Computed values

An In atom (with a share of the trapped electrons; neighbours O at 2.05, 2.16, 2.40 and 2.50 Å; nearest metal In at 2.78 Å; 4.28 Å from the defect) at interstitial H (charge -1; as a hydroxyl; nearest metals Ga at 2.4 Å, Ga at 2.6 Å, In at 2.6 Å, Ga at 2.7 Å and In at 3.0 Å) in amorphous In-Ga oxide (In:Ga = 1:2) was studied in r²SCAN ΔSCF (remark: not checked against measurements; a learned potential made the glass; metals trap two of the electrons, and in HSE06 such forms are almost never as stable as charge +1; without the cell's charged background, about 0.2 eV higher per unit of positive charge), where its ΔBE(In 3d) relative to the In mean in the defect-free film equals -0.65 eV.

Within r²SCAN ΔSCF, an In atom (with a share of the trapped electrons; neighbours O at 2.10, 2.19, 2.34 and 2.63 Å; nearest metal Zn at 2.86 Å; 2.0 Å from the defect) at an O vacancy with one H 3.1 Å away (charge -1; as H on metal; the missing O was bonded to 1 In, 2 Ga and 1 Zn; the metals nearest to the vacant site are Zn at 1.6 Å, In at 2.0 Å, Ga at 2.3 Å, In at 3.2 Å and Ga at 3.4 Å) in low-density amorphous InGaZnO$_4$ (5.24 g/cm³) (remark: not checked against measurements; a learned potential made the glass; it may ionize in a larger cell; metals trap two of the electrons, and in HSE06 such forms are almost never as stable as charge +1; without the cell's charged background, about 0.2 eV higher per unit of positive charge) is found to have a ΔBE(In 3d) relative to the In mean in the defect-free film of -0.90 eV.